Computed values

- C7H2NBr3 [P21/m]: r2SCAN+rVV10 shifted to the HSE06 gap refractive index at 589 nm at 39° to the c axis 1.59, refractive index at 589 nm for light polarized along b 2.04, n (λ = 589 nm, E at 44° to a) 2.25
- HgCsGeSe<sub>3</sub> [C2/m]: r2SCAN+rVV10 shifted to the HSE06 gap refractive index at 589 nm for light polarized along b 2.48, index of refraction along a at a wavelength of 589 nm 2.48, index of refraction at 589 nm for light polarized perpendicular to the ab-plane 2.84